DFT results

zinc-blende GaAs [F-43m], B on Ga's site next to O on As's site, charge +1, atom: B with 1 O at 1.32 Å and 2 As at 2.15 Å, part of the defect by r2SCAN ΔSCF (remark: such values missed their lab check, which had only other elements; one k-point can split like atoms by about 0.3 eV) => core-level B 1s binding-energy shift (relative to B on Ga's site at charge 0) 0.89 eV, initial-state part of the B 1s shift (relative to B on Ga's site at charge 0) 0.20 eV, final-state (screening) part of the B 1s shift (relative to B on Ga's site at charge 0) 0.69 eV
amorphous Si3N4 with 4.3 NH2 and 4.3 NH per nm², reaction NH2* + aniline → NHPh* + NH3 (surface group's replacement), lateral cell size 1.16 nm² by transition-state theory on rev-vdW-DF2//r2SCAN+rVV10 (remark: not checked against measurements; a lower path may exist; its edge-sharing tetrahedra may be unusually reactive; one patch of a glass that a learned potential made) => log10 of the rate constant of crossing the barrier in s⁻¹ (from the adsorbed state, 100 °C) -9.1, log10 of the rate constant of crossing the barrier in s⁻¹ (from the adsorbed state, 200 °C) -4.4, log10 of the rate constant of crossing the barrier in s⁻¹ (from the adsorbed state, 300 °C) -1.4, log10 of the rate constant of crossing the barrier in s⁻¹ (from the adsorbed state, 400 °C) 0.7
perovskite (SrTiO3)_4 cell with 1 O missing and Er occupying 2 of the Ti positions, min-energy config. found, stress = 0, SG Pm, axes apc ≤ bpc ≤ cpc by r2SCAN+rVV10 (remark: not checked against measurements) => lattice constant a 4.029 Å, lattice constant b 4.050 Å, lattice constant c 4.182 Å, volume per formula unit 68.23 Å³, mean bond angle at the anions that join octahedra 155.8 degrees, largest deviation of a cell angle from 90° 0.1 degrees
(Mg, Ta) co-doped rutile TiO2 with 1 Mg and 2 Ta on Ti sites in 16 formula units, lowest-energy configuration found, relaxed at zero stress, space group Cm, ideal rutile axes a ≤ b, single domain, clamped, 0 K by PBEsol (remark: the same calculation in r2SCAN+rVV10 missed its lab check; the rutile cell can't hold a distortion that may lower it; functionals disagree on how polar it is; the cell is polar, so this may be a frozen ferroelectric's response; undoped rutile TiO2 comes out much too soft) => mean static permittivity 201, static permittivity along a 182, static permittivity along b 182, static permittivity along c 238
polar orthorhombic (Pca21) HfO2 with In on 12.5% of the cation sites and compensating vacancies on 3.12% of the O sites, stress-free, one quasi-random Hf28In4O62 cell, uniform polarization reversal through the tetragonal structure by HSE06 on r2SCAN+rVV10 geometries (remark: not checked against measurements; the tetragonal structure is no minimum here, so the path may pass by others) => switching barrier 62.7 meV per formula unit
c-Si, Fe-Zn pair (Fe_{i}–Zn_{Si}), charge 0, spin 2, about Cs symmetry, nucleus: Si with 4 Si at 2.36 to 2.41 Å and 1 Fe at 2.75 Å, 2.75 Å from the atom with the most spin by HSE06 (remark: the isotropic part lacks core polarization) => principal ²⁹Si hyperfine value (smallest in size) -5.50 MHz, principal ²⁹Si hyperfine value (middle in size) -6.59 MHz, principal ²⁹Si hyperfine value (largest in size) -9.19 MHz
bixbyite In2O3 [Ia-3], Au interstitial by r2SCAN with HSE06 band edges (remark: a lower state may be missing; a further charge may be stable; the carriers may be the host's own; a charge may not be stable) => highest stable charge 4 e
pair of neutral Mn and Te atoms in vacuum, lowest-energy state found, classical scattering from the repulsive branch, as a function of c.m. collision energy by scalar-relativistic PBE0 (remark: not checked against measurements) => momentum-transfer cross section (at 100 eV) 4.58 Å², momentum-transfer cross section (at 300 eV) 2.84 Å², momentum-transfer cross section (at 1000 eV) 1.49 Å², momentum-transfer cross section (at 3000 eV) 0.782 Å²